Computed values

formula	space group	case	functional	remark	result
LaCl₃ (101̄0) surface	-	top La atom (originally bonded to 8 Cl) carrying 2 OCH3 (the surface has 2 Cl fewer), surface unit cell of 1.96 nm²	r2SCAN+rVV10	-	Bader partial charge on the lanthanum atom 2.17 e; total ligand charge by Bader partitioning -1.39 e; outward atomic displacement of La -0.10 Å; minimum bond length of the La atom to the surface 2.88 Å; remaining surface coordination of the La atom, ligands excluded 6
rutile GeO₂	P4₂/mnm	titanium in an interstitial position, chemical potentials referenced to the elemental phases	rev-vdW-DF2 with HSE06 band edges	a lower state may be missing; an unsure finite-size correction; not checked against measurements	midgap formation energy -1.52 eV; q minimizing the formation energy E_f(q) at EF = Eg/2 above the VBM 4 e
AuAl₂	Fm3̄m	substitutional gallium on the aluminum site	DFT-r2SCAN	-	partial charge on gallium from Bader analysis 0.46 e; Ga magnetic moment 0 Bohr magnetons; relaxation volume 0.5 Å^3; d_min(Ga-Au) 2.63 Å; d_min(Ga-Al) 3.01 Å
β-Si₃N₄(0001) with 6.0 NH₂/nm² and 6.0 NH/nm²	-	gain peak (mostly the N-H stretch of weakly hydrogen-bonded NH bonded to two Si) in the infrared difference spectrum (after less before, reacting groups only, field normal to the surface, 20 cm-1 line width) of the step N-H* + N-Hf(NH2)3* → (N)2Hf(NH2)2* + NH3 (earlier: HfCl4 binds at N-H and loses Cl as HCl, then NH3 replaces the grafted group's Cl with NH2, releasing HCl (three times)), 1.5 nm² supercell	r2SCAN+rVV10	such values missed their lab check in r2SCAN+rVV10; the product may have lower forms	ν̃_harm 3439 1/cm
4H-SiC	P63mc	Rh on Si's site, 4H polytype, charge -2, spin 3/2, on the hexagonal site of Si, about C3v symmetry, nucleus: Si with 4 C at 1.83 to 1.90 Å, 3.08 Å from the atom with the most spin, mean of 3 alike	PBEsol on HSE06 geometries	-	integrated spin magnetization in the atom's Voronoi volume 0.041 electrons
inward diffusion of P at the Si-terminated C54-TiSi2(111) surface	-	axes a < b < c, 1.5 P atoms/nm², from its most stable site on the surface to that up to 2.15 Å deep	RPBE + harmonic transition-state theory on rescaled rev-vdW-DF2 geometries and vibrations	not checked against measurements; the clean surface is partly reconstructed; the saddle leads to a state with a displaced host atom	log₁₀ rate constant (s⁻¹) at 200 °C -17.9; log₁₀ rate constant (s⁻¹) at 300 °C -12.6; log₁₀ rate constant (s⁻¹) at 400 °C -8.9
normal As–As bond in the vicinity of the In₀.₅Ga₀.₅As(001)/Al₂O₃ interface (In₀.₅Ga₀.₅As with As termination)	-	1.2 Å into the In0.5Ga0.5As from interface 1, the upper As-terminated (001) face of In0.5Ga0.5As against Al2O3, total charge 0, reaction: among the atoms of As-As + NH3, a step that breaks As-Al, O-Al and N-H and forms As-H	DFT-HSE06	one path at one site in one model; a more direct path may be much lower; the products have a lower arrangement; not checked against measurements	barrier height for the reverse reaction 0.98 eV
AlH(dmap) adsorbed on Al-terminated NiAl(100)	-	dmap: 1-dimethylamino-2-propoxide	rev-vdW-DF2	this method missed its lab check	ΔE_form, energy zero set by solid Al and CH₄, H₂O, NH₃ and H₂ gases 1.14 eV
the reaction Si2Cl6* → SiCl2SiCl3* + Cl* on Si-terminated tetragonal MoSi2(112) precovered with 12.1 F per nm²	-	1.24 nm² cell	rev-vdW-DF2	the surface itself rearranges; the layer rearranges into a higher form than its reference, and a lower one may exist; may include a further rebuilding of the surface	d(Cl–Si) at the transition state for the bond being cleaved 2.44 Å; magnitude of the imaginary vibrational wavenumber at the saddle point, slab kept rigid 53 1/cm; net charge on the adsorbate at the saddle point (Bader partitioning) -0.27 e; ZPE difference between transition state and initial state -0.01 eV
the aqueous cleavage of the Si-Si bond of SiH2-Si on an edge of a ten-atom cage cut from silicon and capped with H, as on a (100) face (a cluster model of silicon) by HF with H3O⁺	-	3 further explicit waters, etchant at 1 mol/L, its parts already together, direct path with no adduct	ωB97M-V/SMD//B3LYP-D4	this method missed its lab check	ΔG‡(25 °C, largest rise from reactants or any earlier minimum) 129.0 kJ mol⁻¹; log10 of the pseudo-first-order Eyring rate constant per bond in s⁻¹ at 25 °C and 1 mol/L preassociated etchant -9.8
rutile SnO2	P42/mnm	Al on Sn's site next to Al on Sn's site, charge -1, spin 1/2, about Cs symmetry, nucleus: Sn with 6 O at 2.05 to 2.11 Å, 3.55 Å from the atom with the most spin	DD-PBE0 on HSE06 geometries	-	integrated spin magnetization in the atom's Voronoi volume 0.000 electrons
gas-phase formation of CrO₂ClI and HCl from CrO₂Cl₂ and HI by protonolysis	-	-	ωB97X-D3(BJ)	-	r(Cr–Cl) of the reacting bond in the first reactant 2.11 Å; Mayer bond index for the Cr-Cl bond that reacts in the first reactant 1.05; first reactant's Hirshfeld charge on chromium 0.70 e; R_H–I (reacting bond in reactant 2) 1.61 Å; second-reactant Mayer bond order for the H–I bond that undergoes reaction 0.99
NH₂/H-terminated GaN(101̄0) (one NH₂ on each surface Ga, one H on each surface N)	-	band of the bend of NH bonded to Ga and Hf (one mode per cell) at the reacting site after the step N-H* + HfCl4 → N-HfCl3* + HCl, 1.0 nm² supercell	DFT-PBEsol	not checked against measurements; the product may have lower forms; rough, from few k-points	IIR per cell (in-plane, x + y) 170 km/mol
H solute at the fcc Cu Σ5 (001) twist grain boundary	-	most favorable interstitial site, 1 solute per 0.64 nm² of boundary	DFT-r2SCAN	this method missed its lab check	solute segregation energy, referenced to an interstitial site in bulk Cu (negative values favour segregation) -0.19 eV
WN	Pm3̄m	dissolved Fe, element-rich limits at μi = μi(pure element) or where a vacancy formation energy reaches zero, other compounds neglected	PBEsol on r2SCAN geometries	not checked against measurements; this route is in doubt	equilibrium activation energy for diffusion by the interstitial mechanism, relative to its most stable site (W-rich limit) 6.72 eV; equilibrium activation energy for diffusion by the interstitial mechanism, relative to its most stable site (N-rich limit) 6.72 eV
reaction AlCpI2* → AlCpI* + I* on Al-terminated Ni2Al3(10-11)	-	-	r2SCAN+rVV10//rev-vdW-DF2	this method puts whole depositions too far uphill; an adsorbate's ring lies on the surface, and has nearly left its metal	energy of reaction with all species adsorbed separately -0.32 eV